Computed values

## ordered Mg0.4Cd0.2Hg0.2Zn0.2S (space group Cm, no. 8)
r2SCAN meta-GGA results
CBM effective mass: 0.22 mₑ

## CsKAuP (space group P2_1/m, no. 11)
DFT (PBEsol) results
remark: doubtful
CBM effective mass: 0.33 mₑ

## Sc2Ga2AlAs5 (space group I-4m2, no. 119)
HISS results
CBM effective mass: 0.22 mₑ

## Sr2TeBr2 (space group R-3m)
mBEEF results
CBM effective mass: 0.64 mₑ

## Na3LiB2F10 (space group C2/m)
r2SCAN+D3(BJ) results
CBM effective mass: 0.65 mₑ

## SnZn3SSe3 (space group Pmm2, no. 25)
DFT-LDA results
CBM effective mass: 0.30 mₑ

## K3La3S3TeSe2 (space group Cm, no. 8)
DFT-LDA results
remark: doubtful
CBM effective mass: 0.56 mₑ

## Sc2In3Ga3N8 (space group P3m1)
DFT-LDA results
CBM effective mass: 0.16 mₑ

## Ga3Al4P3As4 (space group R3m, no. 160)
r2SCAN+rVV10 results
remark: doubtful
CBM effective mass: 0.35 mₑ

## Na2In3BrCl4 (space group C2/m, no. 12)
BLYP results
remark: doubtful
CBM effective mass: 0.51 mₑ

## PbSbO2I (space group P21/m)
r2SCAN meta-GGA results
CBM effective mass: 0.72 mₑ

## SrZnO2 (strontium zincate) (space group R-3m, no. 166)
r2SCAN meta-GGA results
CBM effective mass: 0.54 mₑ

## RbCuAg2TeSe (space group Cm, no. 8)
DFT (PBEsol) results
CBM effective mass: 0.45 mₑ

## Ca2In2O5 (space group I-42m, no. 121)
DFT (PBEsol) results
CBM effective mass: 0.31 mₑ

## Sc2Si2Se7 (space group C2/m, no. 12)
DFT (PBEsol) results
remark: doubtful: the gap is so narrow that the bands may be inverted
CBM effective mass: 0.27 mₑ

## Ga2Al2BP5 (space group R3m)
mBEEF results
CBM effective mass: 0.24 mₑ

## Li3Zr3Pd2PtGa3 (space group Imm2, no. 44)
DFT (PBEsol) results
remark: doubtful
CBM effective mass: 1.43 mₑ

## Ba4As9P3 (space group P1)
DFT (PBEsol) results
CBM effective mass: 0.60 mₑ

## KIBr2 (space group P6_3/mmc, no. 194)
BEEF-vdW results
CBM effective mass: 0.64 mₑ

## RbNaAuAs (space group Ama2, no. 40)
r2SCAN+D4 results
CBM effective mass: 0.38 mₑ

## ordered Hg0.25Zn0.5Cd0.25Te (space group Pm, no. 6)
DFT (PBEsol) results
CBM effective mass: 0.04 mₑ

## FrAgCu2TeSe (space group Cm, no. 8), SL with (m, n) = (1, 1)
r2SCAN meta-GGA results
CBM effective mass: 0.44 mₑ

## SrCd3C4N8 (space group R-3m, no. 166)
TASK results
CBM effective mass: 0.60 mₑ

## Y3BiO2S4 (space group Cm, no. 8)
r2SCAN+D3(BJ) results
CBM effective mass: 0.52 mₑ

## Ba3Zn3AsP2H3 (space group R3, no. 146)
DFT (PBEsol) results
CBM effective mass: 0.20 mₑ

## ordered Sr0.8Ba0.2Te (space group I4/mmm, no. 139)
r2SCAN meta-GGA results
CBM effective mass: 0.38 mₑ

## Al3GaSnAs2Se (space group Cm, no. 8)
r2SCAN meta-GGA results
CBM effective mass: 0.14 mₑ

## Ca4NPSe (space group Cmcm, no. 63)
r2SCAN+D4 results
CBM effective mass: 0.39 mₑ

## ordered Sr2Al0.5Ga1.5O5 (space group Fmm2, no. 42)
TASK results
CBM effective mass: 0.33 mₑ

## HfPtTi2S8 (space group P3m1, no. 156)
r2SCAN meta-GGA results
CBM effective mass: 0.92 mₑ

## Rb3K3OSe2 (space group Fmm2, no. 42)
HSE06 hybrid DFT results
CBM effective mass: 0.32 mₑ

## Li2TlRhO4 (space group P2/m, no. 10)
r2SCAN meta-GGA results
CBM effective mass: 0.69 mₑ